Ir(C2H4)2 adsorbed on Si-terminated IrSi(011) (axes b < a < c) was studied in rev-vdW-DF2, where its shortest adsorbate-to-substrate Ir–Si bond distance equals 2.35 Å, its shortest Ir_ads–Ir_surf distance equals 2.75 Å, its longest Ir-C bond length in the adsorbate equals 2.19 Å and its adsorbate C–C bond length equals 1.42 Å.